Si0.5Ge0.5(100)-p(2×2) (clean, asymmetric-dimer model), surface Si atom (bonded to Si and Ge, and to O of the adsorbate; 0.7 Å below the adsorbate-free surface's top heavy atom) beside adsorbed atomic O, at a coverage of 0.82/nm²; PBEsol ΔSCF on r2SCAN+rVV10 geometries (remark: one random arrangement of the alloy; a bond of the surface opens; less sure, as electrons probably drifted into a level that the hole pulls down); core-level Si 2p3/2 binding energy (from the vacuum level of the adsorbate-free surface, calibrated to one measured line) 105.27 eV; core-level Si 2p3/2 binding-energy shift (relative to the substrate's own line) 0.98 eV
bare Cu(110) slab, Si atom (in ClH2Si; bonded to 2 H and Cl, and to 5 Cu of the surface) of the adsorbed product of the step SiH2Cl2 → SiH2Cl* + Cl*, at a coverage of 0.93/nm²; r2SCAN ΔSCF on r2SCAN+rVV10 geometries (remark: its lab check passed, but had no case like this; the product may have lower forms); core-level Si 2p3/2 binding energy (from the Fermi level, calibrated to one measured line) 100.69 eV
clean C54-TiSi2(001), Si atom (bonded to 2 Si and 2 Ti of the surface) of reacted SiI4 (split into Si (on Si and Ti) and 4 × I (on Ti)), at a coverage of 0.64/nm²; RPBE ΔSCF on r2SCAN+rVV10 geometries (remark: its lab check passed, but had no case like this; the thin slab distorts; the surface is metastable, as it has a lower form; other products may be lower); core-level Si 2p3/2 binding energy (from the Fermi level, calibrated to one measured line) 98.34 eV; core-level Si 2p3/2 binding-energy shift (relative to the substrate's own line) -0.74 eV
bare CoSi2(111), ending in a Si-Co-Si trilayer, surface Si atom (bonded to 3 Co and 2 Si, and to Cl and W of the adsorbate; 0.1 Å above the adsorbate-free surface's top heavy atom) beside reacted WOCl4 (split into Cl2OW (on Co and Si), Cl (on Si) and Cl (on Co and Si)), coverage 0.91 per nm²; r2SCAN ΔSCF on r2SCAN+rVV10 geometries (remark: its lab check passed, but had no case like this; other products may be lower); core-level Si 2p3/2 binding energy (from the Fermi level, calibrated to one measured line) 99.61 eV; core-level Si 2p3/2 binding-energy shift (relative to the substrate's own line) 0.22 eV; initial-state part of the Si 2p3/2 shift (relative to the substrate's own line) 0.16 eV; final-state (screening) part of the Si 2p3/2 shift (relative to the substrate's own line) 0.06 eV
H/Si(111) (1 ML, one H on each top Si), surface Si atom (bonded to 3 Si, and to Br of the adsorbate; 0.1 Å below the adsorbate-free surface's top heavy atom) beside reacted Br2 (split into 2 × Br (on Si)), at a coverage of 0.87/nm²; HSE06 ΔSCF on r2SCAN+rVV10 geometries (remark: its lab check passed, but had no case like this; other products may be lower); core-level Si 2p3/2 binding energy (from the vacuum level of the adsorbate-free surface, calibrated to one measured line) 104.80 eV; core-level Si 2p3/2 binding-energy shift (relative to the substrate's own line) 0.74 eV
hydroxylated (0001)-oriented α-Al2O3 slab with 5.1 singly coordinated and 5.1 bridging OH groups per nm², Si atom (in C4H13N2Si; bonded to H and 2 N, and to O of the surface) of the adsorbed product of the step O-H* + SiH(NMe2)3 → O-SiH(NMe2)2* + HNMe2, at a coverage of 0.73/nm²; PBEsol ΔSCF on r2SCAN+rVV10 geometries (remark: its lab check passed, but had no case like this; the product may have lower forms); core-level Si 2p3/2 binding energy (from the vacuum level of the adsorbate-free surface, calibrated to one measured line) 106.42 eV
bare (10-10)-oriented β-Si3N4 surface, surface Si atom (bonded to 3 N, and to Cl of the adsorbate; 0.2 Å above the adsorbate-free surface's top heavy atom) beside intact adsorbed SiCl4, at a coverage of 0.76/nm²; PBEsol ΔSCF on r2SCAN+rVV10 geometries (remark: its lab check passed, but had no case like this; at best metastable, as a reacted form is lower); core-level Si 2p3/2 binding energy (from the vacuum level of the adsorbate-free surface, calibrated to one measured line) 108.12 eV; core-level Si 2p3/2 binding-energy shift (relative to the substrate's own line) 0.85 eV
α-cristobalite SiO2(101) with 2.4 OSiMe3 and 2.4 OH per nm², Si atom (in SiH2; bonded to 2 H, and to C and Si of the surface) of reacted SiH2 (turned into CH5Si (with CH3 from the slab, on Si)), coverage 0.61 per nm²; HSE06 ΔSCF on r2SCAN+rVV10 geometries (remark: its lab check passed, but had no case like this; one of several forms of this termination; other products may be lower); core-level Si 2p3/2 binding energy (from the vacuum level of the adsorbate-free surface, calibrated to one measured line) 104.80 eV; core-level Si 2p3/2 binding-energy shift (relative to the substrate's own line) -3.07 eV
bare Mo(110) slab, Si atom (in C8H21N2Si; bonded to H and 2 N, and to 4 Mo of the surface) of reacted SiH2(NHtBu)2 (split into C8H21N2Si (on Mo) and H (on Mo)), at a coverage of 0.65/nm²; RPBE ΔSCF on r2SCAN+rVV10 geometries (remark: its lab check passed, but had no case like this; other products may be lower); core-level Si 2p3/2 binding energy (from the Fermi level, calibrated to one measured line) 100.21 eV
bare (-111) surface of monoclinic HfO2, Si atom (in Cl3Si; bonded to 3 Cl, and to O of the surface) of the adsorbed product of the step SiCl4 → SiCl3* + Cl*, at a coverage of 0.76/nm²; PBEsol ΔSCF on r2SCAN+rVV10 geometries (remark: its lab check passed, but had no case like this; the product may have lower forms); core-level Si 2p3/2 binding energy (from the vacuum level of the adsorbate-free surface, calibrated to one measured line) 108.58 eV